Calculations on the reaction Ge-Se + HF → Ge-F + H-Se of one molecule with one Ge-Se bond in amorphous GeSe (at one 2.4 Å bond picked for a low product, with the attacked Ge bonded to 4 Se, and the leaving Se to 2 Ge at an angle of 94° to the bond) with r²SCAN+rVV10 (remark: barely checked against measurements; a learned potential made the glass; other bonds change too; probably about 0.2 eV too low, to judge by coupled cluster on molecules) yield a transition-state energy (relative to the free gas and the empty glass) of 0.61 eV and an activation barrier (from the molecule's lowest state beside the bond) of 0.81 eV.